DFT results

interstitial Cl in amorphous InGaZnO4 of low density (5.24 g/cm³) (at a site where it rests at charge -1 as a chloride ion, with Cl bonded to Zn at 2.40 Å, In at 2.66 Å, Fermi level at the conduction band minimum, against ½Cl2) was studied in HISS (remark: a learned potential made the glass; not checked against measurements; one site in one model), where its formation energy (charge -1) equals -1.99 eV. Within optB88-vdW//rev-vdW-DF2, Ir(CH₃C(CH₂)CH₃)(CO)₃/IrAl(110) (Al/Ir-terminated) (remark: the same calculation in rev-vdW-DF2 missed its lab check) is found to have a formation energy (against Ir(s), CH4(g), H2O(g) and H2(g)) of 6.06 eV.